Simulation summary

r2SCAN run on Ag3Pt (Pm-3m, No. 221) finished: polycrystalline shear wave velocity = 1.731 km/s, Debye temperature from elastic constants = 227.5 K
SevenNet-l3i5 (machine-learned potential) run on Hf2SiGeO8 (Immm) finished: polycrystalline shear wave velocity = 3.919 km/s, Debye temperature from elastic constants = 588.8 K
PET-MAD-S 1.6 (machine-learned potential) run on Rb12IClBr10 (C2/m) finished: polycrystalline shear wave velocity = 1.723 km/s, Debye temperature from elastic constants = 172.2 K
MACE-MPA-0 (machine-learned potential) run on PdPt3Ge2Si2 (Pm, No. 6) finished: polycrystalline shear wave velocity = 2.117 km/s, Debye temperature from elastic constants = 281.8 K
PBEsol run on Rb2KF3 (C2/c, No. 15) finished: polycrystalline shear wave velocity = 2.090 km/s, Debye temperature from elastic constants = 251.5 K
Stillinger-Weber (force field) run on ordered Cd0.5Zn0.25Hg0.25S0.25Se0.75 (Pm, No. 6) finished: polycrystalline shear wave velocity = 2.196 km/s, Debye temperature from elastic constants = 246.9 K
Stillinger-Weber (force field) run on ordered HgSe0.25Te0.25S0.5 (Pmm2, No. 25) finished: polycrystalline shear wave velocity = 1.539 km/s, Debye temperature from elastic constants = 170.0 K
PBEsol run on ordered In0.5Ga0.5AlSe3 (P1, No. 1) finished: polycrystalline shear wave velocity = 2.000 km/s, Debye temperature from elastic constants = 224.2 K
PET-OMAD-S (machine-learned potential) run on Ta5Sb3As (Cm, No. 8) finished: polycrystalline shear wave velocity = 2.309 km/s, Debye temperature from elastic constants = 282.1 K
MACE-MPA-0 (machine-learned potential) run on CoNi2Si3Ge3 (Imm2) finished: polycrystalline shear wave velocity = 2.669 km/s, Debye temperature from elastic constants = 367.0 K
r2SCAN run on ordered Mg0.5Cd0.5In2O4 (F-43m, No. 216) finished: polycrystalline shear wave velocity = 2.919 km/s, Debye temperature from elastic constants = 410.8 K
LDA run on ScLaBiAlO6 (R3, No. 146) finished: polycrystalline shear wave velocity = 3.413 km/s, Debye temperature from elastic constants = 497.8 K
PET-MAD-S 1.6 (machine-learned potential) run on Na2SbPN4 (I-4, No. 82) finished: polycrystalline shear wave velocity = 3.607 km/s, Debye temperature from elastic constants = 506.8 K
PET-MAD-S 1.6+D3(BJ) (machine-learned potential) run on Cs3Cd2PbF9 (P-3m1) finished: polycrystalline shear wave velocity = 2.010 km/s, Debye temperature from elastic constants = 250.9 K
LDA run on Bi2SeSI2 (Pmc21) finished: polycrystalline shear wave velocity = 1.269 km/s, Debye temperature from elastic constants = 135.7 K
PET-MAD-S 1.6 (machine-learned potential) run on ordered Cs0.5K0.5RbZrF6 (P3m1, No. 156) finished: polycrystalline shear wave velocity = 1.862 km/s, Debye temperature from elastic constants = 238.0 K